DFT results

A dilute Mn dopant in hexagonal La7Pd3 (P63mc) was studied in DFT (r2SCAN), where its ΔH_sol(Mn on Pd site) equals 0.47 eV, its enthalpy of solution of Mn substituting for Pd at the solubility limit equals 0.50 eV and its Mn_Pd defect relaxation volume ΔV_rel equals 5.9 Å3.